## bare Ir(111), N atom (in C6H18N3Ti; bonded to 2 C and Ti) of the adsorbed product of the step Ti(NMe2)4 → Ti(NMe2)3* + NMe2*, coverage 0.98 per nm²
PBEsol ΔSCF on r²SCAN+rVV10 geometries results
remark: its lab check passed, but had no case like this; the product may have lower forms; the hole is probably overscreened in this small cell
N 1s binding energy (referenced to the Fermi level, calibrated to one measured line): 397.94 eV

## protonolysis of Si(CH3)2(N(CH3)2)(OH) by H2O in the gas phase, yielding Si(CH3)(N(CH3)2)(OH)2 and CH4
ωB97X-D3(BJ) results
r(Si–C) of the reacting bond in the first reactant: 1.87 Å
Si–C Mayer bond order in the first reactant (reacting bond): 1.12
Hirshfeld charge of Si in the first reactant: 0.45 e
reacting H-O bond distance in reactant 2: 0.96 Å
Mayer bond order of the second reactant's reacting hydrogen–oxygen bond: 1.00

## amorphous Si3N4 with 4.3 NH2 and 4.3 NH per nm², C atom (in a molecule with no bond to the surface; bonded to 3 H and N; one of 2 alike) of intact adsorbed SiMe3(NMe2), coverage 0.86 per nm²
HSE06 ΔSCF on r²SCAN+rVV10 geometries results
remark: its lab check passed, but had no case like this; one small patch, and a learned potential made the glass; the surface is metastable, as it has a lower form
C 1s binding energy (referenced to the vacuum level of the adsorbate-free surface, calibrated to one measured line): 290.24 eV

## amorphous oxide with a metal composition of In:Ga:Zn = 1:4:1, O atom (bonded to 2 Ga at 1.78 to 1.80 Å), defect-free, melt-quenched sample 6
r²SCAN with semicore states results
remark: such values missed their lab check; a learned potential made the glass
oxygen-17 quadrupolar coupling C_Q: -5.31 MHz

## transition state of the gas-phase reaction Hf(CH3O)(MeCp)2(CH3) + cyclo[OSiH2OSiH2OSiH2] → Hf(OSiH2OSiH2OSiH2(cyclo[C(CH3)CHCHCHCH]))(CH3O)(MeCp)(CH3), singlet path; second reactant: a molecular model of a siloxane ring of three Si; surface modeled: silica
ωB97X-D3(BJ) results
interatomic distance R(Hf-C) of the cleaving bond: 2.56 Å
Mayer bond order of the breaking Hf–C bond: 0.68
interatomic distance R(Si-O) of the cleaving bond: 1.87 Å
Mayer bond order of the breaking Si–O bond: 0.65
d(Hf–O) of the forming bond: 2.16 Å
Mayer bond order of the forming Hf-O bond: 0.45

## monolayer PtSe2 on a polar monolayer of CuInP2Se6, √3×√3 on 1×1 cells, rotated by 30°, the polar layer strained to fit, as the polar layer's dipole switches from away from PtSe2 to toward it
rev-vdW-DF2 results
remark: not checked against measurements; sensitive to the choice of valence shells
(E_final − E_initial)/A: -0.56 meV Å⁻²

## alpha-Al2O3 (R-3c, #167), carbon–calcium complex (C(Al)–Ca(Al)), charge -1, spin 1/2, about C1 symmetry, nucleus: O with 3 Al at 1.78 to 1.85 Å, 2.48 Å from the atom with the most spin
r²SCAN on HSE06 geometries results
nuclear quadrupole coupling constant of ¹⁷O: 3.64 MHz
site spin magnetisation (Voronoi-cell integration): 0.029 electrons

## zinc-blende SiGe (F-43m), Ga on Si's site next to Ga on Si's site, an ordered alloy, charge -1, spin 1/2, about C2v symmetry, nucleus: Ga with 4 Ge at 2.42 to 2.45 Å, part of the defect, 2.44 Å from the atom with the most spin, mean of 2 alike
DD-PBE0 on HSE06 geometries results
remark: the cell is far too small for this state
site spin magnetisation (Voronoi-cell integration): 0.042 electrons

## the aqueous cleavage of the Ge-N bond of GeF3-NH2 (a cluster model of the oxidised surface of a nitride of Ge) by HCl, 3 further explicit waters, etchant at 1 mol/L, its parts already together, associative path
ωB97M-V/SMD//B3LYP-D4 results
remark: this method missed its lab check; the change with temperature is unreliable
free energy of activation ΔG_act (80 °C, max. rise from reactants or any prior minimum): 86.3 kJ/mol
common logarithm of the transition-state theory (TST) rate per bond per second with 1 molar pre-associated etchant at 80 °C: 0.1

## wurtzite AlN, osmium substitutional on aluminum (Os(Al)), charge +2, spin 1/2, about Cs symmetry, nucleus: N with 1 Os at 1.94 Å and 3 Al at 1.94 to 1.95 Å, 1.94 Å from the atom with the most spin
DD-PBE0 on HSE06 geometries results
remark: the sign means little, as η is near 1
CQ(¹⁴N): -2.34 MHz

## an N vacancy with added H near the interface of Si3N4 on the polar faces of Al0.25Ga0.75N, 1.4 Å into the Al0.25Ga0.75N from interface 1, the metal face, (0001), of Al0.25Ga0.75N against Si3N4
HISS results
remark: one site in one model; the passivant doesn't stay bonded at the defect; its depth differs with its charge; not checked against measurements
binding energy of H relative to a free H atom (positive if bound), charge state +3 before and after binding: 3.55 eV
binding energy of H relative to a free H atom (positive if bound), charge state +2 before and after binding: 4.09 eV
binding energy of H relative to a free H atom (positive if bound), charge state +1 before and after binding: 1.79 eV
binding energy with respect to free atomic hydrogen (positive if favorable) for a Fermi level at the Al0.25Ga0.75N valence band edge: 4.44 eV
BE w.r.t. free H atom (positive = bound, midgap EF in Al0.25Ga0.75N): 2.78 eV

## rhombohedral LaAlO3 (R-3c, #167), vacancy–hydrogen complex (V(O)–H(i)), charge +1, atom: Al with 5 O at 1.83 to 1.88 Å, 2.0 Å from the defect
PBEsol ΔSCF on r²SCAN geometries results
remark: such values missed their lab check, which had only other elements; the H fills the vacancy
Al 2p core-electron binding energy shift (ΔCEBE) relative to the pristine lattice: 0.16 eV